Computed values

1. Ruddlesden–Popper NaLaTiO4: SOGGA11 one-third of the trace of the high-frequency dielectric tensor 4.469, static refractive index n(0) averaged over directions 2.114, double refraction (ne − no) -0.172
2. PbNb2O6 [#12]: r²SCAN one-third of the trace of the high-frequency dielectric tensor 4.783, static refractive index n(0) averaged over directions 2.187; vs expt.: PbNb2O6 (phase not stated): refractive index 2.43 (at 671 nm, middle principal value)
3. Zn6STe5 [#21]: GGA-PBEsol (remark: doubtful) one-third of the trace of the high-frequency dielectric tensor 8.716, lattice thermal conductivity (κxx + κyy + κzz)/3 at room temperature 8.924 W/(m·K), isotopically pure lattice thermal conductivity κ_pure at room temperature, averaged over x, y and z 9.199 W/(m·K), static refractive index n(0) averaged over directions 2.952
4. Al5As3Se3 [#25]: GGA-PBEsol (remark: doubtful) one-third of the trace of the high-frequency dielectric tensor 7.733, lattice thermal conductivity (κxx + κyy + κzz)/3 at room temperature 10.39 W/(m·K), isotopically pure lattice thermal conductivity κ_pure at room temperature, averaged over x, y and z 10.77 W/(m·K), static refractive index n(0) averaged over directions 2.781
5. Sr2NF [#227]: r2SCAN+D3(BJ)-ATM one-third of the trace of the high-frequency dielectric tensor 4.291, static refractive index n(0) averaged over directions 2.071, double refraction (ne − no) 0.000
6. BeAg2GeS4 [#121]: GGA-PBEsol (remark: doubtful) one-third of the trace of the high-frequency dielectric tensor 8.027, static refractive index n(0) averaged over directions 2.833
7. Mg4GeSe5 [#87]: r²SCAN one-third of the trace of the high-frequency dielectric tensor 9.517, static refractive index n(0) averaged over directions 3.085
8. RbClF [#139], keeping the CsClF lattice: EV93 one-third of the trace of the high-frequency dielectric tensor 2.371, static refractive index n(0) averaged over directions 1.540, double refraction (ne − no) 0.435